DFT results

Compound; Symmetry; Method; Debye temperature derived from elastic moduli [K]
Ti₂RhNi; #123; DFT-HSE06; 379.2
LuZnPO; #166; DFT-PBEsol; 377.6
Gd₃ZrO; #115; DFT-HSE06; 240.2
In₄NP₂As; #8; MACE-MPA-0 (machine-learned potential); 259.0